Li3BiO4 in #13 / HSE / calculated E_gap (HOMO-LUMO) 3.069 eV